{"formula": "rhombohedral Mn1 O6 Sn2 Zn1", "sg": "R3", "xc": "r²SCAN+U and HSE06", "C15 [GPa]": 7.3}
{"formula": "cubic Cr4 Ni1 S8 Zn1", "sg": "F-43m", "xc": "r²SCAN and HSE06", "C11 [GPa]": 112, "C12 [GPa]": 83.0, "C44 [GPa]": 44.3}
{"formula": "Ag2SiTe3", "sg": "Cc", "xc": "r²SCAN+rVV10 and r²SCAN", "C44 [GPa]": 14.0, "C55 [GPa]": 7.7, "C66 [GPa]": 13.8, "C15 [GPa]": 11.5, "C25 [GPa]": -2.5, "C35 [GPa]": 0.5}
{"formula": "melilite-type Sr2ZnGe2OS6", "xc": "r2SCAN", "C11 [GPa]": 89.0, "C12 [GPa]": 38.2, "C13 [GPa]": 26.7, "C33 [GPa]": 86.3, "C44 [GPa]": 22.1, "C66 [GPa]": 26.8}
{"formula": "tetragonal Al1 As3 In2", "sg": "I-4m2", "xc": "r²SCAN+rVV10 and r²SCAN", "C11 [GPa]": 117, "C12 [GPa]": 29.2, "C13 [GPa]": 51.2, "C33 [GPa]": 93.3, "C44 [GPa]": 43.0, "C66 [GPa]": 22.0}
{"formula": "tetragonal S3 Sr1", "sg": "P-421m", "xc": "r2SCAN", "C11 [GPa]": 75.1, "C12 [GPa]": 44.4, "C13 [GPa]": 18.9, "C33 [GPa]": 74.3, "C44 [GPa]": 22.4, "C66 [GPa]": 44.5}
{"formula": "4H-ZnS", "xc": "r2SCAN", "C11 [GPa]": 129, "C12 [GPa]": 59.8, "C13 [GPa]": 45.2, "C33 [GPa]": 149, "C44 [GPa]": 30.3}
{"formula": "tetragonal Fe1 In1 O6 Te1", "sg": "P42nm", "xc": "r²SCAN+U and HSE06", "C11 [GPa]": 247, "C12 [GPa]": 164, "C13 [GPa]": 137, "C33 [GPa]": 397, "C44 [GPa]": 83.6, "C66 [GPa]": 170}
{"formula": "monoclinic Ag2 Al2 Se1 Te3", "sg": "C2", "xc": "r²SCAN+rVV10 and r²SCAN", "C11 [GPa]": 73.6, "C12 [GPa]": 44.9, "C13 [GPa]": 37.1, "C22 [GPa]": 69.1, "C23 [GPa]": 45.2, "C33 [GPa]": 73.6}
{"formula": "monoclinic Ba1 Cl2 Cu2 O6 Te2", "sg": "P21", "xc": "r²SCAN and HSE06", "C46 [GPa]": -0.3}
{"formula": "monoclinic Ga2 S1 Se1 Te1", "sg": "Cc", "xc": "r²SCAN+rVV10 and r²SCAN", "C46 [GPa]": -2.5}
{"formula": "monoclinic Ge2 Na2 S6 Zn1", "sg": "Cc", "xc": "r2SCAN", "C46 [GPa]": 2.2}
{"formula": "monoclinic Bi14 Mo5 O36", "sg": "C2", "xc": "r2SCAN", "C46 [GPa]": 2.6}
{"formula": "trigonal Mo3 Se4 Te4 W1", "sg": "P3m1", "xc": "r²SCAN+rVV10 and r²SCAN", "C11 [GPa]": 161, "C12 [GPa]": 37.1, "C13 [GPa]": 11.4, "C33 [GPa]": 45.9, "C44 [GPa]": 16.6, "C14 [GPa]": 0.0}
{"formula": "monoclinic B1 F5 Sn1", "sg": "Cc", "xc": "r²SCAN+rVV10 and r²SCAN", "C44 [GPa]": 6.7, "C55 [GPa]": 13.1, "C66 [GPa]": 15.3, "C15 [GPa]": -7.9, "C25 [GPa]": 1.6, "C35 [GPa]": -4.0}
{"formula": "orthorhombic Cd4 S1 Te3", "sg": "Pmn21", "xc": "r²SCAN+rVV10 and r²SCAN", "C44 [GPa]": 11.5, "C55 [GPa]": 11.7, "C66 [GPa]": 12.9}
{"formula": "SeO2", "sg": "P212121", "xc": "r²SCAN+rVV10 and r²SCAN", "C11 [GPa]": 88.9, "C12 [GPa]": 0.1, "C13 [GPa]": 3.3, "C22 [GPa]": 33.6, "C23 [GPa]": 22.1, "C33 [GPa]": 69.7}
{"formula": "rhombohedral Cd5 S4 Se1", "sg": "R3m", "xc": "r²SCAN+rVV10 and r²SCAN", "C11 [GPa]": 87.8, "C12 [GPa]": 50.3, "C13 [GPa]": 45.2, "C33 [GPa]": 93.4, "C44 [GPa]": 13.3, "C14 [GPa]": -7.3}
{"formula": "monoclinic Ag2 Ba1 Ge1 S2 Se2", "sg": "C2", "xc": "r²SCAN+rVV10 and r²SCAN", "C46 [GPa]": -0.8}
{"formula": "hexagonal Al1 La3 Mn1 S7", "sg": "P63", "xc": "r²SCAN and HSE06", "C11 [GPa]": 111, "C12 [GPa]": 38.2, "C13 [GPa]": 48.0, "C33 [GPa]": 68.3, "C44 [GPa]": 36.5}
{"formula": "monoclinic Ce1 F7 Zr1", "sg": "P21", "xc": "r²SCAN+U and HSE06", "C46 [GPa]": 2.5}
{"formula": "BaTmFe4O7", "sg": "P21", "xc": "r²SCAN+U and HSE06", "C11 [GPa]": 157, "C12 [GPa]": 111, "C13 [GPa]": 79.0, "C22 [GPa]": 185, "C23 [GPa]": 105, "C33 [GPa]": 172}
{"formula": "trigonal Mg1 S2 Zn1", "sg": "P3m1", "xc": "r2SCAN", "C11 [GPa]": 104, "C12 [GPa]": 52.5, "C13 [GPa]": 44.0, "C33 [GPa]": 119, "C44 [GPa]": 21.3, "C14 [GPa]": -0.6}
{"formula": "monoclinic F1 O1 V1", "sg": "P21", "xc": "r²SCAN+U and HSE06", "C44 [GPa]": 70.3, "C55 [GPa]": 72.0, "C66 [GPa]": 130, "C15 [GPa]": 1.4, "C25 [GPa]": 1.1, "C35 [GPa]": 0.2}